H4CuO2Cl2 in Pmna (at 7.5 GPa) was studied in PBEsol+D3(BJ), where its calculated band gap equals 0.28 eV.
monoclinic Ga<sub>2</sub>AlP<sub>3</sub> in Cm (Cm configuration, 50% heteroatomic pairs) was studied in r²SCAN, where its energy relative to the Cm order with 44% unlike pairs equals 0.212 meV/atom.
Within HSE, hexagonal InGaO3 in P63/mmc (+3.38% shear strain between [11-20] and [0001]) is found to have a mean distance to the nearest neighbour of 1.987 Å, a shortest distance from Ga to its first shell of neighbours of 1.917 Å and a longest distance from Ga to its first shell of neighbours of 1.965 Å.
Within r²SCAN, orthorhombic TiSe in Pnma ((001) in-plane biaxial strain of -3.6%, no out-of-plane cell relaxation) is found to have a reflectance at 589 nm of 46.99 %, a refractive index at 589 nm of 2.942, an extinction coefficient at 589 nm of 2.581, a refractive index at 193 nm of 2.321 and an extinction coefficient at 193 nm of 2.149.
Within r2SCAN-L, rhombohedral TaRh in R-3m is found to have a density of states within about 0.2 eV of the Fermi level of 1.255 states/eV per atom and a mean Fermi velocity of 4.350 10⁵ m/s.
L21 FeCo<sub>2</sub>Ge ((110) in-plane biaxial strain of -3%, no out-of-plane cell relaxation) was studied in r²SCAN, where its mean distance to the nearest neighbour equals 2.395 Å, its shortest distance from Fe to its first shell of neighbours equals 2.395 Å and its longest distance from Fe to its first shell of neighbours equals 2.444 Å.
tetragonal MgPd<sub>4</sub>Cu<sub>4</sub> in I4/mmm was studied in r²SCAN, where its density of states within about 0.2 eV of the Fermi level equals 0.327 states/eV per atom.
hexagonal TaW<sub>4</sub>MoN<sub>6</sub> in P-6m2 (+3% (11-20) biaxial strain) was studied in MS0, where its density of states within about 0.4 eV of the Fermi level equals 0.502 states/eV per atom.
Within r²SCAN, brownmillerite Ca<sub>2</sub>Al<sub>2</sub>O<sub>5</sub> is found to have a volume of 11.3 Å³/atom.
Pt5Zn in P4/mmm was studied in vdW-DF-cx, where its volume equals 14.8 Å³/atom.
Within LDA+U, orthorhombic VOF<sub>2</sub> in Imm2 (collinear uudd ordering) is found to have a largest spin moment on one atom of 0.764 μB and an energy relative to the parallel start of -0.131 meV per V atom.
Within r²SCAN, monoclinic Ta<sub>4</sub>ReTe<sub>10</sub> in Cm is found to have a density of states within about 0.4 eV of the Fermi level of 0.465 states/eV per atom.
Within r²SCAN, rhombohedral Mg<sub>3</sub>Pb<sub>4</sub>S<sub>7</sub> in R-3m (under 6 GPa pressure) is found to have a volume of 20.9 Å³/atom.
tetragonal BaRu<sub>2</sub>AsP in I4mm was studied in HSE, where its volume equals 20.4 Å³/atom.
Se3SnTeV in C2/m, monoclinic (at the lattice parameters of VPtSe3Te) was studied in PBEsol+DMFT, where its largest lasting moment of a d shell in the paramagnet equals 1.042 μB, its largest instantaneous moment of a d shell equals 2.100 μB and its mass enhancement of the quasiparticles equals 1.805.
Within SCAN, monoclinic IrSbSe in P2<sub>1</sub>/c (remark: doubtful: it includes the strain energy of another functional's geometry) is found to have a formation energy of -0.50 eV/atom.
Within HISS, Ca2Ge4Se3S3 in P2/m (on the lattice of Ca2Sn4Se3S3) is found to have a calculated smallest direct gap of 1.266 eV and a hole mass (harmonic mean over directions) of 0.266 m_e.
Within MACE-MPA-0+D3(BJ) (machine-learned potential), trigonal CdHgZn<sub>4</sub>Se<sub>6</sub> in P3m1 is found to have a bulk modulus of 59 GPa.
Within TASK, tetragonal Al<sub>2</sub>Te<sub>3</sub> in I4<sub>1</sub>md is found to have a hole mass (harmonic mean over directions) of 0.509 m_e.
monoclinic Bi<sub>2</sub>GaSbTe<sub>6</sub> in Pm (Pm configuration, 30% heteroatomic pairs) was studied in r2SCAN+rVV10, where its lattice constant a equals 7.431 Å, its lattice constant b equals 4.237 Å, its lattice constant c equals 10.60 Å, its density equals 6.991 g/cm³ and its mean distance to the nearest neighbour equals 2.932 Å.
Within DD-RSH-CAM, trigonal Ga<sub>7</sub>AlSe<sub>8</sub> in P3m1 is found to have a calculated smallest direct gap of 2.289 eV.
Within HSE, HgCd3Se3Te in P3m1 is found to have a calculated band gap of 0.47 eV.
rhombohedral CaPd<sub>4</sub>O<sub>8</sub> in R-3m ((0001) in-plane biaxial strain of +3%, no out-of-plane cell relaxation) was studied in r2SCAN+rVV10 (remark: doubtful: the average over energy may be far from the value at the Fermi level itself, and can even change the other way), where its density of states within about 0.4 eV of the Fermi level equals 0.689 states/eV per atom.
Zn2Si2PSb2As in C2 (+1.5% biaxial strain in the (001) plane) was studied in HSE, where its volume equals 24.2 Å³/atom.
Within HSE06+BSE, rhombohedral SrSnZr<sub>2</sub>O<sub>6</sub> in R3 (under 4 GPa pressure) is found to have a binding energy of the lowest direct exciton of 0.453 eV, an energy of the lowest bright exciton of 3.611 eV and a refractive index at 589 nm with excitons of 2.359.
Within r²SCAN, tetragonal Ni<sub>4</sub>Cu<sub>3</sub> in I4/mmm (-0.75% (001) biaxial strain) is found to have a lattice constant a of 2.463 Å, a lattice constant c of 24.98 Å, a density of 9.321 g/cm³, a mean distance to the nearest neighbour of 2.441 Å, a shortest distance from Cu to its first shell of neighbours of 2.463 Å and a longest distance from Cu to its first shell of neighbours of 2.542 Å.
Within GFN1-xTB (tight binding), tetragonal TiSeS in P-4m2 is found to have a density of states within about 0.4 eV of the Fermi level of 1.621 states/eV per atom.
cubic CdS in F-43m was studied in mTASK, where its mean electron effective mass equals 0.22 m_e. As measured, CdS (phase not stated) has an electron mass of 0.21 m_e (weighted average over directions).
tetragonal SrCu<sub>4</sub>Sn<sub>2</sub> in I4/mcm (+1.2% (001) biaxial strain) was studied in HSE, where its volume equals 19.3 Å³/atom.
hexagonal RbKLiP in P6<sub>3</sub>mc was studied in HSE, where its density equals 2.158 g/cm³, its mean distance to the nearest neighbour equals 3.040 Å, its lattice constant a equals 4.795 Å, its lattice constant c equals 12.56 Å and its mean distance from the Li site to its 3 nearest neighbours equals 2.768 Å.
AgSc4AlSe8 in P-42m (-2.4% uniaxial strain along [100]) was studied in DFT-LDA, where its hole mass (harmonic mean over directions) equals 1.118 m_e.
Pb5SnS3Te3 in P3m1 (-2.4% uniaxial strain along [0001]) was studied in r²SCAN, where its calculated band gap equals 0.52 eV.